DFT results

Task: estimate the DFT-r2SCAN result for MoPt4Ta (Pmmm).
Answer: formation energy from the elements -0.59 eV atom⁻¹

Task: estimate the r²SCAN+rVV10 result for KCaI2Br (P1).
Answer: calculated bandgap energy 4.81 eV

Q: What does MS2 give for AgPt (P-6m2)?
A: The V/N is 15.6 Å3/atom.

Q: What does MACE-MPA-0 (machine-learned potential) give for SbTaZn2 (I-4m2)?
A: The isotropic shear modulus μ (Hill approximation) is 56.94 GPa, the VRH-averaged elastic modulus E is 150.6 GPa, the second-order elastic constant C11 is 189.9 GPa, the second-order elastic constant C12 is 156.2 GPa, the second-order elastic constant C13 is 86.25 GPa and the second-order elastic constant C33 is 234.6 GPa.

Task: estimate the SevenNet-0+D3(BJ) (machine-learned potential) result for AgLiS (Cmme).
Answer: V/N 18.4 Å3/atom

Q: What does DFT-PBEsol give for MgO6Pt2Zn (R3) (remark: without LO-TO splitting)?
A: The highest Γ-point phonon frequency is 626 cm-1.

Q: What does PET-OMAD-S (machine-learned potential) give for C2Ge3Sn (P3m1) ((0001) plane strained biaxially by +1.6%)?
A: The V/N is 17.1 Å3/atom.

Task: estimate the DFT-r2SCAN result for AgWZn2 (P4/mmm).
Answer: average DOS within approximately ±0.2 eV of the Fermi level 0.292 states/eV per atom, free-carrier plasma energy averaged over all directions 5.878 eV, intraband plasma energy for polarisation parallel to the basal plane 6.175 eV, c-axis unscreened plasma energy 5.235 eV, direction-averaged resistivity scaling figure of merit (ρ0λ) 12.42 10⁻¹⁶ Ω m² and in-plane ρ0 × λ (⊥ c) 11.62 10⁻¹⁶ Ω m²

Q: What does DFT-r2SCAN give for AlGaN3Sc (I4mm)?
A: The mh* (harmonic average over directions) is 0.361 m_e.

Task: estimate the DFT-PBEsol result for Co2FeSb (I4/mmm) ((001) plane strained biaxially by -1.5%).
Answer: minimum optical phonon frequency ω_min at the Γ point (imaginary modes negative) 140.8 cm-1

Q: What does DFT-r2SCAN give for Cd5S4Se (R3m) (P = 4 GPa)?
A: The minimum optical phonon frequency ω_min at the Γ point (imaginary modes negative) is 21.36 cm-1.

Task: estimate the r²SCAN+D3(BJ) result for Br4O4TiZr (C2).
Answer: mh* (harmonic average over directions) 1.469 m_e

Task: estimate the MACE-MPA-0 (machine-learned potential) result for Ag2GaBSSe3 (P1) (+2% biaxial strain in the (001) plane).
Answer: ΔE vs. the undeformed cell 2.717 meV/atom and average in-plane stress (tensile positive) 0.992 GPa

Q: What does r²SCAN-L give for N4RuTiV2 (P-3m1)?
A: The average DOS within approximately ±0.2 eV of the Fermi level is 0.474 states/eV per atom.

Q: What does DFT-PBEsol give for CuIn3P2Te2 (P-4m2)?
A: The minimum optical phonon frequency ω_min at the Γ point (imaginary modes negative) is 42.49 cm-1.

Q: What does DFT-PBEsol give for HfIn3Pt3Zr2 (Amm2) (remark: without LO-TO splitting)?
A: The highest Γ-point phonon frequency is 208 cm-1.

Q: What does DSH give for Cu3S2Tl (P-3m1)?
A: The calculated smallest direct gap is 2.454 eV.

Q: What does DFT (LDA) give for BiFeLa3 (R3m)?
A: The average DOS within approximately ±0.2 eV of the Fermi level is 0.851 states/eV per atom.

Task: estimate the r²SCAN+SOC result for CaZrIr2 (P4/mmm) (-1.5% biaxial strain in the (001) plane) (remark: doubtful).
Answer: average DOS within approximately ±0.2 eV of the Fermi level 0.344 states/eV per atom and mean Fermi speed 6.374 10⁵ m/s

Task: estimate the DFT-r2SCAN result for MgO2Zn (Pmmn) ((100) plane strained biaxially by +1.5%).
Answer: ΔE vs. the undeformed cell 4.650 meV/atom and average in-plane stress (tensile positive) 5.232 GPa

Q: What does RPA@r²SCAN give for HfIrMnTi (P4mm)?
A: The formation energy from the elements is -0.65 eV atom⁻¹.

Q: What does PBEsol+D3(BJ) give for CdSb2Sr2 (Cmc21)?
A: The V/N is 30.6 Å3/atom.

Task: estimate the DFT-r2SCAN result for BeMg3S4 (P-43m).
Answer: highest zone-center phonon frequency of the computed cell 464.0 cm-1

Q: What does DFT-PBEsol give for TaW7 (P4/mmm) (remark: doubtful)?
A: The average DOS within approximately ±0.2 eV of the Fermi level is 0.361 states/eV per atom.